Calculated properties

When the reaction H2S(g) → SH* + H* (dissociative adsorption) at the two atoms of one dimer (bare Si and bare Si) on otherwise H-covered Si(001)-2×1 (2.36 nm² cell) is calculated with HSE06-D3(BJ)//r2SCAN+rVV10 (remark: r2SCAN+rVV10 missed its lab check on barriers), the activation energy from the adsorbed state is 0.08 eV, the E_TS relative to separated reactants is -0.74 eV and the E_a,rev (from an intermediate) is 2.04 eV.
We ran HSE06-D3(BJ)//r2SCAN+rVV10 on the reaction O-H* + SiHMe(OEt)2 → O-SiHMe(OEt)* + EtOH (first ligand exchange) on amorphous SiO2 with 4.1 OH per nm² (1.45 nm² cell) (remark: r2SCAN+rVV10 missed its lab check on barriers; one patch of a glass that a learned potential made) and found that its activation energy from the adsorbed state is 1.30 eV, its E_TS relative to separated reactants is -0.08 eV and its barrier for the back reaction of the adsorbed products is 1.27 eV.